{"formula": "reaction Al(MeCp)(CH3)2* → Al(CH3)2* + (MeCp)* on Al/Sc-terminated Al3Sc(111)", "xc": "RPBE//rev-vdW-DF2", "activation energy from the adsorbed reactant [eV]": 0.03, "transition-state level on the energy profile, with the gas-phase reactant as zero [eV]": 0.00}
{"formula": "monoclinic ZrO2", "case": "vacancy on the O sublattice (V_O), charge -1, spin 1/2, on the O site with 4 Zr at a mean 2.21 Å, about C1 symmetry, nucleus: O with 3 Zr at 2.02 to 2.11 Å, 2.1 Å from the atom with the most spin", "xc": "r2SCAN on HSE06 geometries", "remark": "in a test radical the isotropic part was over 25% off the all-electron value", "¹⁷O hyperfine coupling (A_xx + A_yy + A_zz)/3 [MHz]": -3.75, "anisotropic ¹⁷O hyperfine coupling constant b (A∥ = a + 2b) [MHz]": -2.28}
{"formula": "bare molybdenum(110)", "case": "reaction MoO2Cl2 → MoO2Cl* + Cl* at a full inhibitor layer of 3-hexyne (bound by hexyne → C6H9* + ½ H2; 3.3 per nm²), 1.54 nm² supercell", "xc": "r2SCAN+rVV10", "remark": "not checked against measurements; the top may be a constrained point on the way into the layer", "apparent barrier (transition state vs. separated reactants) [eV]": -0.31}
{"formula": "gas-phase reaction AlH2(dmap) → AlH(CH3N(CH2)CH2CH(CH3)O) + H2", "case": "dmap: 1-dimethylamino-2-propoxide", "xc": "transition-state theory on CCSD(T)//PBE0-D3(BJ) with Lindemann falloff", "remark": "the same calculation in ωB97M-V missed its lab check on main-group rates", "log10 of the rate coefficient in s⁻¹ at 300 °C with N2 as bath gas at 100 Pa": -8.5}
{"formula": "alpha-quartz SiO2", "sg": "P3221", "case": "C on Si's site next to P on Si's site, in its lowest form at each charge", "xc": "r2SCAN", "remark": "not checked against measurements", "relaxation volume at charge +1, Fermi level at the top of the valence band [Å3]": -23.2, "relaxation volume (charge state +1, electron reservoir at the CBM) [Å3]": -8.3, "strain derivative of the defect formation energy, dE_f/dε, for biaxial tension in the (001) plane, q = +1, E_F at the VBM [meV/%]": 108, "dE_f/dε for uniaxial stress ∥ [100] (ε > 0 in tension, q = +1, E_F = E_VBM, min. over orientations) [meV/%]": 32, "max ∂E_form/∂ε for [100] uniaxial stress, tension positive, maximum taken over orientations, charge state q = +1, ε_F = VBM [meV/%]": 67}
{"formula": "TiCl⁺ + Br + 2e⁻ channel in electron ionization of gaseous TiClBr", "xc": "ωB97M-V//ωB97X-D3(BJ)", "remark": "not checked against measurements", "E_th (thermochemical, 0 K) [eV]": 11.20}
{"formula": "a-In–Ga–Zn–O with cation ratio In:Ga:Zn = 10:1:1", "case": "O atom (bonded to 3 In and 1 Ga at 2.09 to 2.24 Å), no defects, quench #4", "xc": "r2SCAN with semicore states", "remark": "such values missed their lab check; a learned potential made the glass; the sign means little, as η is near 1", "oxygen-17 quadrupolar coupling C_Q [MHz]": 2.02}
{"formula": "dissociation of TaF4Cl into TaF3Cl and F in the gas phase", "xc": "CCSD(T)//ωB97X-D3(BJ)", "remark": "not checked against measurements", "0 K bond dissociation energy [eV]": 5.90}
{"formula": "potassium–rubidium neutral-atom pair in isolation", "case": "head-on impact, CM-frame energies, lowest electronic state obtained", "xc": "scalar-relativistic PBE0", "remark": "not checked against measurements", "apsis of the collision at 1000 eV [Å]": 0.545, "apsis of the collision at 3000 eV [Å]": 0.3733}
{"formula": "monoclinic ZrO2, space group P21/c, doped with cobalt (6.25% of cation sites) and containing 3.12% compensating oxygen vacancies", "case": "σ = 0, single SQS configuration, Zr30Co2O62", "xc": "r2SCAN", "remark": "not checked against measurements", "mean high-frequency relative permittivity": 4.82}
{"formula": "layered hexagonal AlN co-doped with 4.17 cat% Li and 4.17 cat% V, held flat", "case": "σ = 0, single SQS configuration, Al44Li2V2N48", "xc": "r2SCAN+rVV10", "remark": "not checked against measurements", "relative energy with respect to the wurtzite phase [meV per formula unit]": 159.9}
{"formula": "amorphous form of Ga2O3", "case": "Ga atom (neighbours O at 1.84, 1.86 and 1.91 Å; nearest metal Ga at 3.00 Å; 1.6 Å from the defect) with the most spin in its sphere at an O vacancy (charge +1; the missing O was bonded to 3 Ga; nearest metals Ga at 1.6 Å, Ga at 1.9 Å, Ga at 2.3 Å, Ga at 3.0 Å and Ga at 3.7 Å)", "xc": "HSE06 on r2SCAN geometries", "remark": "not checked against measurements; a learned potential made the glass; this method's Ga and In couplings were 30 to 70% too small in two measured radicals; the isotropic part lacks core polarization; this form is never the stable one in HSE06", "⁶⁹Ga Fermi-contact hyperfine constant [MHz]": 2066, "principal value of A(⁶⁹Ga) with the smallest magnitude [MHz]": 1985, "principal ⁶⁹Ga hyperfine coupling constant of intermediate magnitude [MHz]": 1987, "gallium-69 principal hyperfine parameter A of largest magnitude [MHz]": 2225}